First-principles data

Within r2SCAN meta-GGA, Ge_Ru at the (112) APB in RuAl (ruthenium aluminide) in No. 221 (fault vector 1/2[11-1], slid laterally off the ideal configuration) (remark: not checked against measurements; may be too low, as whole planes slid) is found to have an E_seg at the site nearest the fault plane, negative for binding of -0.774 eV. ZrO2 (polar orthorhombic Pca2₁) doped with Ba on 3.12% of the cation sublattice and charge-balanced by vacancies on 1.56% of O sites ((001)-oriented film at -1% biaxial strain, single Zr31BaO63 special quasirandom structure) was studied in r2SCAN meta-GGA (remark: not checked against measurements), where its computed band gap (counting any defect levels) equals 4.3 eV. Within rev-vdW-DF2//r2SCAN+rVV10, (1,3-cyclohexadiene)(p-cymene)ruthenium adsorbed on a full inhibitor layer of acetic acid (bound by AcOH → C2H3O2* + ½ H2; 7.6 per nm²) on Ru(0001) (clean surface) (surface cell area 1.57 nm²) (remark: not checked against measurements) is found to have an adsorption energy of the intact molecule, negative when bound of -0.48 eV. Within r2SCAN meta-GGA, an extra Mg atom in amorphous SiO2 of low density (charge +2, Fermi level at mid-gap, mean over cells' lowest sites) (remark: not checked against measurements; the glass is a bond-switching model) is found to have a formation energy with μ_Mg = E(bulk Mg) of 0.23 eV and a solution energy relative to a free Mg atom of -1.48 eV. Phosphorus at an interstitial site in corundum (aluminum oxide) was studied in DD-RSH-CAM (remark: a lower state may be missing; not converged with the cell's size; an unsure finite-size correction; the host's gap may be too wide; this method missed its lab check), where its (4+/5+) defect level above the top of the valence band equals 2.98 eV and its (4+/5+) defect level below the bottom of the conduction band equals 7.00 eV. R3m InGaZnO4 with Al substituted for 6.25% of the Zn atoms (7.7×10²⁰ cm⁻³) (host crystal with unmixed Ga and Zn layers at its undoped r2SCAN lattice constants, regularly spaced neutral dopants, without spin-orbit effects) was studied in LAK on r2SCAN geometries (remark: the same calculation in HSE06 missed its lab check), where its computed ΔE_g (undoped host, same electron density, jellium background) equals 0.010 eV, its blue shift of the absorption edge of the undoped host at the same electron concentration in jellium equals 0.990 eV, its m*_e,opt of the undoped host at matched carrier density with jellium compensation equals 0.393 m₀ and its Drude plasma frequency of the pristine host with the same electron concentration and a uniform compensating background equals 1.64 eV. Within r2SCAN meta-GGA, SiGe (F-43m) with Ga on 0.926% of the Si sites (2.2×10²⁰ cm⁻³) (ordered alloy, periodic array of neutral dopants, at the undoped r2SCAN lattice, no spin-orbit coupling) (remark: not checked against measurements) is found to have a VBM energy of the doped crystal relative to the pristine VBM, after alignment at the host cores of 0.042 eV, a valence-band-edge spectral weight after doping of 97 %, a Ga share of the VB edge of 1.4 %, a conduction-band shift ΔE_c relative to the undoped crystal, aligned at the host cores of 0.017 eV, a band-unfolding weight of the CBM state of 99 % and a Ga character at the bottom of the conduction band of 0.3 %. Within transition-state theory on rev-vdW-DF2//r2SCAN+rVV10, the reaction N-H* + ZrCl4 → N-ZrCl3* + HCl (first ligand exchange) on NH2/NH-terminated β-Si3N4(0001) (6.0 NH2 nm⁻², 6.0 NH nm⁻²) (1.50 nm² supercell) (remark: r2SCAN+rVV10 missed its lab check on barriers; a higher saddle may lie on the way; the products lie above the transition state) is found to have a log₁₀ of the rate of crossing the barrier from the gas, per free site, in s⁻¹, at p = 1 Torr and T = 300 °C of 2.7 and a log₁₀ of the rate of crossing the barrier from the gas, per free site, in s⁻¹, at p = 1 Torr and T = 400 °C of 2.4. Within r2SCAN with spin–orbit coupling + Boltzmann transport with a constant mean free path, BaIr2P2 in I4/mmm (r2SCAN structure) (remark: not checked against measurements) is found to have a transverse orbital magnetoresistance Δρ/ρ at Bλ = 100 T nm (averaged over three axes) of 0.50 %, a transverse orbital magnetoresistance Δρ/ρ at Bλ = 1000 T nm (averaged over three axes) of 23 %, a longitudinal orbital MR (three-axis average, field × mean free path = 100 T nm) of 0.26 % and a longitudinal orbital MR (three-axis average, field × mean free path = 1000 T nm) of 11 %. Within r2SCAN meta-GGA, an O atom (neighbours Ga at 1.88 Å (which has 4 O), In at 2.19 Å (7 O), In at 2.19 Å (6 O); 3.26 Å from the defect) at an O vacancy holding one H (charge +1; as H on metal; the missing O was bonded to 2 Ga and 1 Zn; nearest metals Ga at 1.7 Å, Zn at 1.8 Å, Ga at 2.1 Å, Zn at 3.6 Å and In at 3.6 Å) in amorphous InGaZnO4 (cooled at 3 K/ps) (remark: such values missed their lab check; a learned potential made the glass; includes a lasting rearrangement of the glass) is found to have a nuclear quadrupole coupling constant C_Q of ¹⁷O of 1.90 MHz and an asymmetry η_Q of the quadrupole coupling tensor of 0.54. Within DFT (PBEsol), the asymmetric 52.2° grain boundary (5 -11 3)/(-5 -9 7) (Σ31) in fluorite NiSi2 (remark: not checked against measurements) is found to have a grain boundary energy of 0.94 J/m2. RuO4 adsorbed on a full inhibitor layer of methanethiol (bound by MeSH → CH3S* + ½ H2; 6.1 per nm²), less one molecule per cell, on bare Cu(111) (1.48 nm² cell) was studied in transition-state theory on rev-vdW-DF2//r2SCAN+rVV10 (remark: not checked against measurements; the inhibitors move aside, over an unknown barrier; with estimated vibrations), where its activation energy of non-dissociative desorption at 250 °C (Arrhenius) equals 2.23 eV, its log10 k_des (k_des in s⁻¹) for desorption of the intact molecule at 150 °C equals -9.6, its log10 k_des (k_des in s⁻¹) for desorption of the intact molecule at 250 °C equals -4.5 and its log10 k_des (k_des in s⁻¹) for desorption of the intact molecule at 350 °C equals -1.1. a Si dangling bond backed by two C and one N near the nitrided SiO2/4H-SiC(11-20) interface (0.6 Å into the 4H-SiC from interface 2, total charge 0, reaction: Si-H + HF → Si-F + H2) was studied in r2SCAN + transition-state theory with a kT/h prefactor (remark: one path at one site in one model; not checked against measurements), where its log10(k_forward [s⁻¹]), ZPE included, at 125 °C equals -2.3, its log10(k_forward [s⁻¹]), ZPE included, at 400 °C equals 4.1, its log10 of the reverse-reaction rate per second with zero-point vibrational energy correction, 125 °C equals -11.7 and its log10 of the reverse-reaction rate per second with zero-point vibrational energy correction, 400 °C equals -1.4. Within r2SCAN meta-GGA, wurtzite AlN with Ca on 25% of the cation sites and Zr on 25% of the cation sites (stress-free, one quasi-random Al24Ca12Zr12N48 cell, uniform polarization reversal through the layered hexagonal structure) (remark: not checked against measurements) is found to have an energy barrier to polarisation reversal, ΔE_b of 118.7 meV per formula unit, an energy difference between the reversed and initial states at fixed dopant positions of -6.1 meV per formula unit and a P_sp (half the switching charge along c) of 93.0 μC/cm2. Within r2SCAN meta-GGA, a Si•(Si₂O) dangling bond near the SiO2/Si0.75Ge0.25(001) interface with the Si0.75Ge0.25 held to the Si in-plane lattice (0.8 Å into the Si0.75Ge0.25 from interface 2, Fermi level at the VBM of Si0.75Ge0.25, against H2 molecules) (remark: one site in one model; not checked against measurements) is found to have a defect formation energy with the hydrogen-passivated site as the starting structure, charge +1 of 0.97 eV, a defect formation energy with the hydrogen-passivated site as the starting structure, charge 0 of 1.03 eV and a defect formation energy with the hydrogen-passivated site as the starting structure, charge -1 of 1.93 eV. the gas-phase dissociation Co(CO)(NO)(NCMe) → Co(CO)(NO) + MeCN (NCMe: acetonitrile) was studied in ωB97M-V//ωB97X-D3(BJ) (remark: not checked against measurements; spin-contaminated), where its bond dissociation energy at 0 K equals 1.07 eV. Within r2SCAN+rVV10, a free-standing (011) film of 8 cation layers cut from polar orthorhombic (Pca21) ZrO2 (polar axis c, with 3 H2O taken up on each face and 1 × (H⁺ taken off on the positive face and H⁺ added on the negative face) per 38 Å² cell) (remark: not checked against measurements) is found to have an interplanar spacing of cation planes 1 and 2, indexed from the surface the polarization points toward of 1.673 Å, an interplanar spacing of cation planes 2 and 3, indexed from the surface the polarization points toward of 1.849 Å, an interplanar spacing of cation planes 3 and 4, indexed from the surface the polarization points toward of 1.773 Å, an interplanar spacing of cation planes 4 and 5, indexed from the surface the polarization points toward of 1.803 Å, an interplanar spacing of cation planes 5 and 6, indexed from the surface the polarization points toward of 1.784 Å and an interplanar spacing of cation planes 6 and 7, indexed from the surface the polarization points toward of 1.818 Å. Within r2SCAN meta-GGA, Ca-Ge co-doped wurtzite AlN with 4.17% Ca and 4.17% Ge on the cation sites (zero external stress, random alloy modelled by one Al44Ca2Ge2N48 SQS) (remark: the same calculation in r2SCAN+rVV10 missed its lab check) is found to have an electromechanical coupling coefficient k_t² of 6.4 %. Magnesium at an interstitial site in 4H-silicon carbide in No. 186 (4H phase, defects with charge +2, ignoring phonon scattering by free carriers, mean over crystal directions) was studied in HSE06 (partly with r2SCAN force constants) + T-matrix and Boltzmann transport (remark: the same calculation in r2SCAN missed its lab check on dopants that give free carriers; the defect's scattering is probably a little low; from a small supercell, whose images affect the defect strongly), where its lattice thermal conductivity at 300 K for a defect concentration of 1 × 10¹⁷ cm⁻³ equals 471 W/mK, its lattice thermal conductivity (LTC) with 1 × 10^18 defects/cm^3 at T = 300 K equals 466 W/mK, its 300 K lattice thermal conductivity at a defect density of 1E19 cm-3 equals 426 W/mK, its phononic thermal conductivity at 300 K with 1 × 10²⁰ defects per cubic centimeter equals 293 W/mK and its κ_ph (T = 300 K, n_def = 1 × 10²¹ cm⁻³) equals 140 W/mK. the gas-phase dissociation Mo(CO)5(CNMe) → Mo(CO)4(CNMe) + CO (CNMe: methyl isocyanide) was studied in B2GP-PLYP-D3(BJ)//ωB97X-D3(BJ) (remark: not checked against measurements), where its bond dissociation energy at 0 K equals 1.75 eV. Within ωB97M-V//ωB97X-D3(BJ), the exit-channel complex of the gas-phase SnCl2 + Al(CH3)3 → Sn(CH3)Cl + Al(CH3)2Cl ligand exchange (calculated as a singlet) (remark: not checked against measurements) is found to have a ΔH_298 with respect to the isolated reactants of -141.6 kJ/mol. an interstitial O2 molecule in amorphous In-Ga-Zn oxide (In:Ga:Zn = 1:3:2) (charge 0, as a triplet O2 molecule, with O bonded to no metal, and O bonded to no metal) was studied in r2SCAN meta-GGA (remark: a learned potential made the glass), where its interatomic distance in the O–O bond equals 1.204 Å, its highest harmonic frequency from a partial Hessian of the defect atoms only equals 1592 1/cm and its mean atoms-in-molecules (AIM) charge of that oxygen equals -0.04 e. Within transition-state theory on RPBE//r2SCAN+rVV10, the reaction SiH2(g) + Cl* → SiH2Cl* (insertion in a surface bond) at a surface Ge atom next to Si on Cl-passivated Si(001)-(2×1) (2.36 nm² supercell) (remark: not checked against measurements; a higher saddle may lie on the way; a lower path may exist) is found to have a log10(k/s⁻¹) from the adsorbed state at 400 °C of 5.6, a log10(k/s⁻¹) from the adsorbed state at 600 °C of 7.3, a log10(k/s⁻¹) from the adsorbed state at 800 °C of 8.4 and a log10(k/s⁻¹) from the adsorbed state at 1000 °C of 9.1. An In atom (neighbours O at 2.11, 2.12, 2.14, 2.17 and 2.18 Å; nearest metal Zn at 3.13 Å; 3.02 Å from the defect) at interstitial H (charge +1; as a hydroxyl; nearest metals In at 2.5 Å, In at 2.7 Å, In at 2.7 Å, In at 2.7 Å and Zn at 2.7 Å) in amorphous 2:2:1 indium-gallium-zinc oxide was studied in LAK on r2SCAN geometries (remark: such values missed their lab check, which had only other elements; a learned potential made the glass; includes a lasting rearrangement of the glass), where its C_Q (e²qQ/h) of ¹¹⁵In equals 255 MHz and its asymmetry η_Q of the quadrupole coupling tensor equals 0.57. Within HSE06 hybrid DFT, a Hf atom (bonded to 6 O at 2.07 to 2.33 Å; 2.0 Å from the defect's centre; 1.4 Å into the monoclinic HfO2 from the interface) at an O vacancy (charge 0; 1.5 Å into the monoclinic HfO2 from the interface) in a stack of monoclinic HfO2(001) film on an amorphous SiO2 substrate (remark: one small model of the interface) is found to have an IAO partial charge on Hf in the ground state of 1.37 e. Within r2SCAN meta-GGA, Si3Ge (P-4m2) containing 1.5×10²¹ Ga atoms/cm³ in place of 4.17% of the Si atoms (ordered alloy, periodic array of neutral dopants, site beside 2 Si and 2 Ge, at the undoped r2SCAN lattice, site symmetry mm2) (remark: not checked against measurements; another form is close in energy, and other methods may prefer it) is found to have an average Ga nearest-neighbor distance of 2.404 Å, a min. NN distance of Ga of 2.389 Å, a longest Ga nearest-neighbor bond length of 2.420 Å, a displacement of the Ga atom from its ideal lattice site of 0.02 Å, a mean NN distance d_NN of the replaced atom (undoped host) of 2.379 Å and a mean normal strain (ε_xx + ε_yy + ε_zz)/3 on freeing the cell of 0.134 %. S substituting for Al at the coincidence interface of RuAl(110) with Si-terminated 3C-SiC(111) (one solute atom per 1.64 nm², matched at 13:20 surface cells, rotated by 16.1°, SiC strained by 0.8% and -1.3%) was studied in DFT (PBEsol) (remark: the same calculation in r2SCAN missed its lab check; an idealized interface, with no sites tried inside the SiC; includes a transfer of charge that parted faces wouldn't have), where its effect of solute on work of separation, per solute atom, Rice-Wang (positive = cohesion-enhancing, negative = embrittling), SiC-side fracture surface carrying the solute equals 0.65 eV. r-TiO2 (rutile phase) ((110) film strained 25% of the way to the lattice of RuO2, space group Cmmm, the ideal rutile cell's axes a ≤ b) was studied in r2SCAN+rVV10 (remark: not checked against measurements; functionals disagree on whether it's polar; its symmetry isn't settled; undoped rutile TiO2 comes out much too soft), where its polarization P from ionic displacements and formal charges equals 0.0 μC/cm2. HfO2 in space group Pca2₁ (No. 29) (coherent (nucleation-free) switching through Pbcm, oxygen shifting across the cation planes, (101) film, 0% biaxial strain) was studied in DFT (PBEsol) (remark: the same calculation in r2SCAN+rVV10 missed its lab check; real films switch at far lower fields), where its ideal coercive field from the steepest point of the switching energy profile, forward equals 18.2 MV/cm and its intrinsic E_c from the steepest slope of the path (backward) equals 18.2 MV/cm. Within HSE06 (partly with r2SCAN force constants) + T-matrix and Boltzmann transport, phosphorus substituting for indium in InAs (indium(III) arsenide) (charge +2, defect conc. 1E20 cm-3, w/o free-carrier scattering) (remark: the same calculation in r2SCAN missed its lab check on dopants that give free carriers; the defect's scattering is probably a little low) is found to have a mean phonon-defect scattering rate at 0.5 THz (force-constant perturbation only) of 0.016 ns⁻¹, a mean phonon-defect scattering rate at 1 THz (force-constant perturbation only) of 0.69 ns⁻¹, a mean phonon-defect scattering rate at 1.5 THz (force-constant perturbation only) of 29 ns⁻¹ and a mean phonon-defect scattering rate at 2 THz (force-constant perturbation only) of 71 ns⁻¹. gaseous La(OH)3 (name: trihydroxolanthanum) was studied in binary-encounter-Bethe (BEB) theory on Hartree-Fock orbitals with an ωB97M-V threshold (remark: not checked against measurements; Hartree-Fock's electronic state may differ from DFT's), where its peak total electron-impact ionisation cross-section equals 10.6 Å² and its energy of the electron-impact ionisation cross-section maximum equals 88 eV. a single gas-phase pair of neutral Nb and Ag atoms (lowest-energy electronic solution found) was studied in scalar-relativistic r2SCAN, where its energy of the next electron configuration found above the lowest at 2.2 Å separation equals 0.06 eV and its energy of the next electron configuration found above the lowest at 2.4 Å separation equals 0.01 eV.